DFT results

Crystal; Case; Method; Remark; O 1s binding energy (referenced to the vacuum level of the adsorbate-free surface, calibrated to one measured line) [eV]; ΔBE(O 1s) vs. the substrate peak [eV]
hydroxylated anatase TiO2(001) surface (4.7 terminal OH/nm²); "surface O atom (bonded to H and 2 Ti; 0.9 Å below the adsorbate-free surface's top heavy atom) beside the adsorbed product of the step OH* + MeSO3H → O3SMe* + H2O, 0.78 nm⁻² coverage"; PBEsol ΔSCF on r²SCAN+rVV10 geometries; "its lab check passed, but had no case like this; the real surface's full reconstruction is left out; the product may have lower forms"; 536.76; 1.07
α-SiO2(0001) (quartz) with 9.7 geminal Si–OH groups per nm²; "O atom (in a molecule with no bond to the surface; bonded to C; accepting 2 H bonds from O) of intact adsorbed acetic acid, 0.70 nm⁻² coverage"; PBEsol ΔSCF on r²SCAN+rVV10 geometries; its lab check passed, but had no case like this; 538.65; 0.67
(001)-oriented monoclinic HfO2 after surface hydroxylation (7.6 × 10¹⁴ OH/cm² in bridging sites); "surface O atom (bonded to H and 2 Hf; accepting an H bond from O, donating an H bond to O; 0.2 Å below the adsorbate-free surface's top heavy atom) beside reacted hexafluoroacetylacetone (enol) (split into C5HF6O2 (on Hf) and H (on O)), 0.95 nm⁻² coverage"; PBEsol ΔSCF on r²SCAN+rVV10 geometries; "its lab check passed, but had no case like this; other products may be lower"; 536.54; 1.13
hydroxylated β-Ga2O3(010) surface with 5.8 terminal and 5.8 bridging OH groups per nm²; "O atom (in CHO2; bonded to C, and to Ga of the surface; accepting an H bond from O) of reacted HCOOH (split into CHO2 (on Ga) and H (on O)), 0.73 nm⁻² coverage"; PBEsol ΔSCF on r²SCAN+rVV10 geometries; "its lab check passed, but had no case like this; other products may be lower"; 537.21; 1.44